We ran DFT (r2SCAN) on U2BN (space group R-3m, #166) and found that its largest atomic moment is 1.81 μB, its magnetisation is 0.00 T, its size of the spin polarisation at Fermi level is 0.0 % and its lead of parallel spins over the best other order is -35.3 meV per magnetic atom.

We ran r²SCAN+rVV10 on CsNbCl3 (space group P63/mmc, #194) and found that its volume is 27.2 Å³/atom.

We ran DFT (r2SCAN) on CaMgScF7 (space group Imma) and found that its calculated least direct gap is 6.85 eV.

We ran r²SCAN+rVV10 on Cs3AgTe (space group P63/mmc, #194) and found that its density is 3.38 g/cm³, its energy above competing phases is 315 meV/atom and its cohesive energy is 2.04 eV/atom.

We ran DFT (r2SCAN) on Sc3GeB (space group Cmmm, #65) and found that its density is 4.11 g/cm³, its energy above competing phases is 223 meV/atom and its cohesive energy is 4.97 eV/atom.

We ran r²SCAN+U on ZnCo(SeO3)2 (space group P21) and found that its magnetic moment is 0.00 μB/atom.

We ran r²SCAN+rVV10 on K3BiBr6 (space group P21/c) and found that its shear modulus is 6 GPa and its Young's modulus is 15 GPa.

We ran r²SCAN+rVV10 on CsBeVO4 (space group F-43m, #216) and found that its shear modulus is 48 GPa and its Young's modulus is 123 GPa.

We ran r²SCAN+rVV10 on Rb3InS3 (space group C2/m) and found that its density is 3.34 g/cm³, its energy above competing phases is -36 meV/atom and its cohesive energy is 3.33 eV/atom.

When La2HfO5 (space group C2/c) is calculated with DFT (r2SCAN), the volume is 15.2 Å³/atom.

When beryllium aluminum oxide (BeAl2O4) (space group P63mc, #186) (compare: structure) is calculated with BEEF-vdW, the formation energy in BEEF-vdW is -2.930 eV per atom, the spread of the formation energy over BEEF-vdW's ensemble is 0.362 eV per atom, the spread of the energy above the lower structure in its try's report is 14 meV per atom and the share of the ensemble in which it lies below the lower structure in its try's report is 2 %. As measured, BeAl2O4 (Pnma) has a formation enthalpy of -549.4 kcal/mol, or -3.403 eV/atom (298 K).

We ran r²SCAN+rVV10 on Li2YbPb (space group Fm-3m) and found that its magnetic moment is 0.00 μB/atom.

We ran DFT (r2SCAN) on SrBeSi (space group P63/mmc, #194) and found that its formation energy is -0.33 eV/atom.

When Tl2HgS2 (space group Ibam, #72) (no spin) is calculated with r²SCAN+rVV10, the volume is 28.2 Å³/atom.

When La4Mn3HfO12 (space group P-1, #2) is calculated with DFT (PBE), the formation energy is -2.81 eV/atom.

When LiAgMn2O5 (space group C2/m) is calculated with r²SCAN+U, the volume is 11.9 Å³/atom.

When alpha-SnS (space group Pnma) is calculated with DD-RSH-CAM with spin-orbit coupling, the calculated excess of the least direct gap over the band gap by DD-RSH-CAM is 0.30 eV.

When Nb2I6Cl (space group P-1, #2) is calculated with hybrid DFT (HSE06), the calculated least direct gap is 0.60 eV.

We ran r²SCAN+U+rVV10 on MnTiCl4 (space group P2/m, #10) and found that its formation energy is -1.76 eV/atom.

When Sr2Sn (space group Fm-3m, #225) (temperature: 300, doping: 20) is calculated with a relaxation time of 10 fs in r²SCAN with spin-orbit coupling, the peak power factor with electrons at 300 K for 10 fs is 9.1 μW/(cm K²) and the peak power factor with holes at 300 K for 10 fs is 17.2 μW/(cm K²).

We ran PBEsol+DMFT at 600 K with U = 10 eV, paramagnetic on cubic LaMn7O12 (u: 10.0, double counting: following, kelvin: 600) and found that its paramagnet's gap by DMFT is 0.0 eV, its paramagnet's largest lasting local moment along one axis by DMFT is 4.0 μB and its largest instantaneous local moment along one axis by DMFT is 4.05 μB.

We ran DFT (r2SCAN) on Li7Sn (space group Pm-3, #200) and found that its density is 1.80 g/cm³, its cohesive energy is 1.96 eV/atom and its states at Fermi level is 0.41 per eV per atom.

When SrBi2F8 (space group C2/m, #12) is calculated with DFT (r2SCAN), the formation energy is -3.04 eV/atom.

When Li2CrSe2Br (space group R-3m, #166) is calculated with r²SCAN+rVV10, the formation energy is -1.32 eV/atom.